Simulation summary

Task: estimate the r2SCAN+rVV10 result for PmCl3 [P63/mmc] (remark: 4f moments left out).
Answer: net spin moment 0.00 μB per atom

Task: estimate the r2SCAN meta-GGA result for cubic Ti15SiN16 [Im-3m, cubic].
Answer: net spin moment 0.00 μB per atom

Q: What does r2SCAN+rVV10 give for Sr2LaGa11O20 [Cm]?
A: The net spin moment is 0.00 μB per atom.

Q: What does HSE06 hybrid DFT give for orthorhombic CaTiO3 [Pnma, orthorhombic]?
A: The net spin moment is 0.00 μB per atom.

Q: What does r2SCAN+rVV10 give for VTeS [R3m] (remark: the magnetic order is undecided)?
A: The net spin moment is 0.33 μB per atom.

Q: What does r2SCAN meta-GGA give for tetragonal Pd5ZnS [P4/mmm, tetragonal]?
A: The net spin moment is 0.00 μB per atom.

Task: estimate the HSE06 hybrid DFT result for cubic BeTe [Fm-3m, cubic].
Answer: net spin moment 0.00 μB per atom

Q: What does r2SCAN+rVV10 give for tetragonal Sr2As [I4/mmm, tetragonal]?
A: The net spin moment is 0.00 μB per atom.

Task: estimate the r2SCAN meta-GGA result for tetragonal AgIn2SbTe2 [I-4m2, tetragonal].
Answer: net spin moment 0.00 μB per atom

Q: What does r2SCAN+rVV10 give for rhombohedral K3Cu3P2 [R-3m, rhombohedral]?
A: The net spin moment is 0.00 μB per atom.

Q: What does DFT (PBEsol) give for triclinic Zr15N16 [P-1, triclinic]?
A: The net spin moment is 0.00 μB per atom.

Q: What does r2SCAN meta-GGA give for orthorhombic Zr3RhN [Cmcm, orthorhombic]?
A: The net spin moment is 0.00 μB per atom.

Task: estimate the r2SCAN meta-GGA result for orthorhombic CdBeS2 [Pna21, orthorhombic].
Answer: net spin moment 0.00 μB per atom

Q: What does r2SCAN meta-GGA give for tetragonal CeIrSiN [P4/nmm, tetragonal]?
A: The net spin moment is 0.00 μB per atom.

Task: estimate the HSE06 hybrid DFT result for orthorhombic ZrMo2O8 [Pmn21, orthorhombic].
Answer: net spin moment 0.00 μB per atom

Q: What does r2SCAN meta-GGA give for Zr8C7 [Fm-3m]?
A: The net spin moment is 0.00 μB per atom.

Q: What does r2SCAN+rVV10 give for tetragonal LiBeAs [P4/nmm, tetragonal]?
A: The net spin moment is 0.00 μB per atom.

Task: estimate the HSEsol result for rhombohedral ScInSe2 [R-3m, rhombohedral].
Answer: net spin moment 0.00 μB per atom

Task: estimate the r2SCAN meta-GGA result for monoclinic LiGdP4O12 [C2/c, monoclinic] (remark: the magnetic order is undecided).
Answer: net spin moment 0.39 μB per atom

Q: What does r2SCAN+rVV10 give for tetragonal Ba2IrO4 [I4/mmm, tetragonal] (remark: the magnetic order is undecided)?
A: The net spin moment is 0.00 μB per atom.

Q: What does r2SCAN+U give for monoclinic NaAlW2O8 [C2/c, monoclinic]?
A: The net spin moment is 0.00 μB per atom.

Task: estimate the r2SCAN+rVV10 result for orthorhombic Er4PdTe3 [Cmmm, orthorhombic] (remark: 4f moments left out).
Answer: net spin moment 0.00 μB per atom

Task: estimate the r2SCAN meta-GGA result for monoclinic Bi5AlGeO12 [C2, monoclinic].
Answer: net spin moment 0.00 μB per atom

Q: What does r2SCAN meta-GGA give for monoclinic Sr7CuTi6Ir2O24 [Cm, monoclinic] (remark: the magnetic order is undecided)?
A: The net spin moment is 0.07 μB per atom.

Q: What does r2SCAN meta-GGA give for orthorhombic Ni5Be3 [Cmmm, orthorhombic]?
A: The net spin moment is 0.00 μB per atom.

Task: estimate the r2SCAN meta-GGA result for cubic SmZrPt6 [Fm-3m, cubic] (remark: 4f moments left out).
Answer: net spin moment 0.00 μB per atom

Task: estimate the r2SCAN+U result for black dioptase (CuSiO3).
Answer: net spin moment 0.00 μB per atom

Task: estimate the rev-vdW-DF2 result for 1T-ZrSe2.
Answer: net spin moment 0.00 μB per atom

Q: What does r2SCAN meta-GGA give for orthorhombic TbSnGe [Cmcm, orthorhombic] (remark: 4f moments left out)?
A: The net spin moment is 0.00 μB per atom.

Q: What does r2SCAN meta-GGA give for tetragonal Pd14AgSn [P4/mmm, tetragonal]?
A: The net spin moment is 0.00 μB per atom.

Q: What does rev-vdW-DF2 give for (NSeS)(NS2)7(AsF6)8 [Cm]?
A: The net spin moment is 0.00 μB per atom.

Q: What does HSE06+D3 give for Hg2CdSe2S [Cmc21]?
A: The net spin moment is 0.00 μB per atom.